Computed values

PW91 run on monoclinic yttrium niobate (P21), La dopant on an Y site, sublattice concentration 1/4 (remark: doubtful: it includes the strain energy of another functional's geometry) finished: substitution energy = 0.6 eV
DFT (PBE) run on GeSi5N8 (I-4), C substituting for N (next to 1 Ge and 2 Si), 1 in 16 finished: substitution energy = 2.7 eV
r2SCAN meta-GGA run on tetragonal CdSnSb2 (I-42d), Al dopant on a Cd site, 1-in-8 doping, with +0.75% equibiaxial strain parallel to (001) (remark: doubtful: it includes the strain energy of another functional's geometry) finished: substitution energy = 0.2 eV
DFT (PBE) run on monoclinic Ge7Si9 (Pm), P dopant on a Si site (site 5 of 9), sublattice concentration 1/18 (remark: doubtful: it includes the strain energy of another functional's geometry) finished: substitution energy = 0.3 eV
SevenNet-0 (machine-learned potential) run on rhombohedral Hf2Zr2CN3 (R3m), S dopant on a N site (next to 6 Zr), sublattice concentration 1/12 finished: substitution energy = 1.6 eV
DFT (PBEsol) run on monoclinic H2ZnSiO4 (Pm), Al dopant on a Si site, sublattice concentration 1/4 finished: substitution energy = 0.5 eV
PW91 run on ZnAl2O4 (I41/amd), Ga substituting for Zn, 1 in 4 (remark: doubtful: it includes the strain energy of another functional's geometry) finished: substitution energy = 1.9 eV
PET-MAD-S 1.6 (machine-learned potential) run on tetragonal BaAl4 (I4/mmm), K dopant on a Ba site, sublattice concentration 1/5 finished: substitution energy = 1.6 eV
PET-OMat-S (machine-learned potential) run on cubic Ti2VPt (Fm-3m), Ag dopant on a Pt site, sublattice concentration 1/8 finished: substitution energy = 2.8 eV
WC run on rhombohedral Ca2Mg3In (R-3m), Au dopant on a Mg site, sublattice concentration 1/12 (remark: doubtful: it includes the strain energy of another functional's geometry) finished: substitution energy = -1.1 eV
DFT (PBE) run on cubic rubidium (Im-3m), Na at a substitutional site, sublattice concentration 1/32 finished: substitution energy = 0.1 eV
PET-OMat-S (machine-learned potential) run on Ba3In2O5F2 (I4/mmm), Ti substituting for In, 1 in 4 finished: substitution energy = -4.0 eV
DFT (PBEsol) run on MgZn3O4 (Cm), Ga substituting for Zn (site 1 of 3), under -2.4% of biaxial strain in the (11-20) plane, 1 in 12 finished: substitution energy = -0.1 eV
r2SCAN meta-GGA run on beta-silicon nitride, O dopant on a N site (site 1 of 2), sublattice concentration 1/16 finished: substitution energy = 1.5 eV
PET-OMAD-S (machine-learned potential) run on trigonal GeSi5 (P3m1), In dopant on a Ge site (site 2 of 2), sublattice concentration 1/6 finished: substitution energy = 1.2 eV
PET-MAD-S 1.6 (machine-learned potential) run on PdGa5 (I4/mcm), Zn substituting for Ga (2-fold site), 1 in 20 finished: substitution energy = -0.2 eV
PET-OMat-S (machine-learned potential) run on rhombohedral strontium nitride chloride (R-3m), In dopant on a Sr site, sublattice concentration 1/14 finished: substitution energy = 1.9 eV
AM05 run on ZrO2 (P42/nmc), La substituting for Zr, 1 in 8 finished: substitution energy = 2.8 eV
MACE-MPA-0 (machine-learned potential) run on cubic Ta5AuS (F-43m), Te dopant on a S site, sublattice concentration 1/4 finished: substitution energy = 3.2 eV
revPBE run on triclinic InGa2Al3N6 (P1), Si dopant on a Ga site (site 2 of 2), sublattice concentration 1/4 (remark: doubtful: it includes the strain energy of another functional's geometry) finished: substitution energy = 0.1 eV
LAK run on trigonal NbSi3C4 (P3m1), B dopant on a C site (site 2 of 4), sublattice concentration 1/16 (remark: doubtful: it includes the strain energy of another functional's geometry) finished: substitution energy = 0.9 eV
DFT-LDA run on hexagonal Mo2SSe3 (P-6m2), Cl dopant on a S site, sublattice concentration 1/6 (remark: doubtful: it includes the strain energy of another functional's geometry) finished: substitution energy = 1.2 eV
PBE+D3(BJ) run on triclinic Si2GeN4 (P1), Ga dopant on a Ge site (site 2 of 4), sublattice concentration 1/4 (remark: doubtful: it includes the strain energy of another functional's geometry) finished: substitution energy = 1.2 eV
r2SCAN+D3(BJ)-ATM run on TiGeSi (F222), Zn substituting for Ge, 1 in 12 (remark: doubtful: it includes the strain energy of another functional's geometry) finished: substitution energy = 0.6 eV